Computed values

r2SCAN+rVV10//rev-vdW-DF2 predicts that the reaction CH3CH2I* → CH2CH2I* + H* on Ru(0001) precovered with 4.9 C2H5 per nm² (1.02 nm² cell) (remark: the same calculation in rev-vdW-DF2 missed its lab check on clean surfaces' barriers; the layer has a lower arrangement that the search missed; the barrier may be too high, as the path starts above the reactants' lowest state; the search may have missed a lower arrangement of the layer; any barrier to entering the layer is left out) has a transition-state energy relative to the gas-phase reactant of 0.10 eV. BEEF-vdW on rev-vdW-DF2 geometries gives an ordered monolayer of the carboxylic acid C12H22O2 (R-COOH → RCOO* + ½ H2, R = undec-10-enyl) on clean Ag(111) single-crystal surface (areal density 5.56 nm⁻², 2-molecule supercell) (remark: not checked against measurements) a SAM formation energy per molecule vs the unfunctionalized surface and gas-phase precursor (negative if exothermic) of -0.49 eV and a work function Φ of the uncoated substrate of 4.65 eV. PBEsol predicts that the band of the bend of OH bonded to two Zr (the lower in wavenumber of 2 such; one mode per cell) at the reacting site before the step O-H* + O-HfCl3* → (O)2HfCl2* + HCl (earlier: HfCl4 binds at O-H and loses Cl as HCl) on hydroxylated monoclinic ZrO2(-111), with 4.5 bridging OH per nm² (1.3 nm² cell) (remark: not checked against measurements) has an infrared intensity I$_{⊥}$ (per cell, field perpendicular to the surface plane) of 0.1 km/mol. rev-vdW-DF2 gives the reaction NiCl2* + H* → NiCl* + HCl* on Ni-terminated δ-Ni2Si(100) (axes b < a < c) precovered with 11.5 H per nm² (cell cross-section 1.05 nm^2) (remark: this method missed its lab check on clean surfaces' barriers; an adsorbed state may be short-lived; the layer rearranges into a higher form than its reference, and a lower one may exist; the path's real top is probably higher; only an estimate, as no saddle converged) a reverse activation barrier from the separately adsorbed products of 0.70 eV. HSE06 ΔSCF on r2SCAN+rVV10 geometries gives a surface Al atom (bonded to F and 3 N; 1.7 Å below the adsorbate-free surface's top heavy atom) beside intact adsorbed acetic acid on AlN (0001) face with adsorbed fluorine (F/top-layer Al atomic ratio = 0.75) (adsorbed at a surface density of 1.00 × 10¹⁴ per cm²) (remark: its lab check passed, but had no case like this; the slab has an unscreened polarization field; the slab's own field lowers the top's lines by roughly 0.55 eV against the substrate's; its calibration, in a metal, may not carry over; a bond of the surface opens) an Al 2p3/2 core ionization energy (relative to the vacuum level of the surface with no adsorbate, calibrated using one experimental peak) of 79.76 eV. rev-vdW-DF2 predicts that the reaction Pt(CH3)3Cp(g) + 73/8 O2(g) → Pt(s) + 8 CO2(g) + 19/4 H2(g) + 9/4 H2O(g) (remark: this method missed its lab check, putting depositions too far uphill) has an electronic reaction energy ΔE$_{r}$ of -37.74 eV, a free energy of reaction, ΔG$_{r}$, at 200 °C and a partial pressure of 1 bar for each gas of -40.69 eV, a free energy of reaction, ΔG$_{r}$, at 300 °C and a partial pressure of 1 bar for each gas of -41.19 eV and a free energy of reaction, ΔG$_{r}$, at 400 °C and a partial pressure of 1 bar for each gas of -41.70 eV. HISS + one-dimensional multiphonon theory with HSE06 coupling predicts that a tin–nitrogen defect pair (Sn$_\text{Si}$–N$_\text{Si}$) in silicon (Si) (net spin moment: 0 μB for charge +1, 1 μB for charge 0) (remark: such values missed their lab check badly, and real capture can be far faster) has a direct multiphonon hole capture cross-section at room temperature, charge state 0 of 8.1e-20 cm². HISS predicts that a vacancy–carbon defect pair (Vac$_\text{O}$–C$_\text{Al}$) in alpha-alumina (total spin moment of 0 μB in the +3 charge state and 1 μB in the +2 charge state, with a metastable structure in the +3 charge state) (remark: one charge is never the lowest (negative U); such barriers missed their lab check, and real ones can be far lower) has a Marcus electron-capture barrier, q = +3 of 0.90 eV, a classical h⁺ capture barrier (CCD curve crossing, q$_{initial}$ = +2) of 0.25 eV and an E$_{b}$ (Marcus), hole capture, q = +2 of 0.19 eV. PBEsol on HSE06 geometries predicts that a hydrogen–strontium defect pair (H$_\text{i}$–Sr$_\text{Hf}$) in ferroelectric orthorhombic hafnium oxide (charge 0, spin 1/2, about C1 symmetry, nucleus: Hf with 7 O at 2.01 to 2.26 Å, 2.08 Å from the atom with the most spin) (remark: this charge is never the stable one; the electron may be partly the host's own) has a Voronoi spin population of the atom of -0.009 electrons. r²SCAN gives an O atom (bonded to 1 In and 3 Zn at 2.01 to 2.07 Å) in a-InZnO (In:Zn = 1:3) (quenched sample no. 6, free of defects) (remark: such values missed their lab check; a learned potential made the glass) a ¹⁷O quadrupole coupling constant (C_Q) of 3.27 MHz and an EFG asymmetry parameter η of 0.58. rev-vdW-DF2//r2SCAN+rVV10 predicts that the etch step (*O)3SiF + HF(g) → (*O)2SiF2 + *OH (HF breaking the Si-O back bond) on amorphous SiO$_{2}$ with 4.1 × 10¹⁴ F atoms/cm² (attack on the 1.64 Å bond of the Si with pre-reaction bonds to F (1.56 Å) and O (1.61, 1.62, 1.64 Å), in a cell of 1.45 nm²) (remark: not checked against measurements; one patch of a glass that a learned potential made; one site of one small amorphous model; the surface is metastable, as it has a lower form) has an adsorption energy E$_{ads}$ before reaction (negative = exothermic) of -0.27 eV, a reaction energy from separated reactants to product of -1.17 eV and a reaction energy from separated reactants to product at the most favorable site found of -1.28 eV. PBEsol gives a periodically ordered alloy containing 1 Sn_In per 8 In lattice sites in indium phosphide (InP) in F-43m (electrically neutral F-43m cell of In$_{7}$SnP$_{8}$, shear loading along [11-2] on (111), fully relaxed apart from the imposed shear) a shear force per unit deformed area at 42% shear strain of 2.61 GPa. HSE06 on r2SCAN geometries gives an O atom (neighbours Ga at 2.00 Å (which has 5 O), In at 2.03 Å (5 O), In at 2.22 Å (6 O); 2.71 Å from the defect) at an O vacancy (charge 0; the missing O was bonded to 2 In and 1 Ga; nearest metals In at 1.7 Å, Ga at 1.9 Å, In at 2.4 Å, In at 3.4 Å and In at 3.4 Å) in a-InGaO (In:Ga = 2:1) (remark: such values missed their lab check; a learned potential made the glass; it may ionize in a larger cell) a ¹⁷O quadrupole coupling constant (C_Q) of 5.47 MHz and an EFG asymmetry parameter η of 0.14. r²SCAN predicts that a substitutional cobalt impurity at the gallium site (Co$_\text{Ga}$) in monoclinic gallium oxide (Ga site, CN = 6 (O), d$_{avg}$ = 2.00 Å, M = 0 μB (q = 0), 1 μB (q = -1), metastable at q = -1) (remark: the spin is unsure; a lower electronic state was found; the host also self-traps holes; such energies were too low in their lab check) has a vertical photoluminescence energy for hole capture at charge -1 of 1.69 eV. r²SCAN predicts that brittle cleavage along a (100) sheet of Te solutes occupying Mo lattice sites in molybdenum (Mo) in Im-3m (2.52 Te atoms/nm² (1 per 4 primitive surface cells), charge-neutral supercell, cleaved between atomic layers 1.58 Å apart) (remark: r2SCAN probably overstates the clean faces' magnetism) has an unrelaxed separation energy at an opening displacement of 0.25 Å of 0.392 J/m², an unrelaxed separation energy at an opening displacement of 0.45 Å of 1.008 J/m², an unrelaxed separation energy at an opening displacement of 0.59 Å of 1.492 J/m², an unrelaxed separation energy at an opening displacement of 0.65 Å of 1.702 J/m², an unrelaxed separation energy at an opening displacement of 0.9 Å of 2.542 J/m² and an unrelaxed separation energy at an opening displacement of 1.4 Å of 3.918 J/m². r2SCAN on HSE06 geometries gives a substitutional technetium impurity at the germanium site (Tc$_\text{Ge}$) in rutile germanium dioxide in P4$_{2}$/mnm (q = -1, S = 1, near-D2h (mmm) point group) a total net spin on germanium atoms of 0.01 electrons, a total net spin on oxygen atoms of 0.39 electrons and a total net spin on technetium atoms of 1.60 electrons.